{"compound": "reduced-density amorphous InGaZnO4 (ρ = 5.24 g cm⁻³)", "system": "O atom (bonded to 1 Ga and 2 Zn; 2.88 Å from the defect) at interstitial H (charge +1; as a hydroxyl; nearest metals Zn at 2.6 Å, In at 2.6 Å, In at 2.7 Å, Zn at 2.9 Å and Zn at 3.1 Å)", "method": "HSE06 on r2SCAN geometries", "remark": "such values missed their lab check; a learned potential made the glass", "¹⁷O NMR quadrupolar coupling parameter C_Q [MHz]": -4.81}